First-principles data

NaInO2 (sodium indate) (R-3m) | r²SCAN | density: 5.70 g/cc | E_compound − E_competing phases: -171 meV atom⁻¹ | cohesive energy E_c: 4.17 eV per atom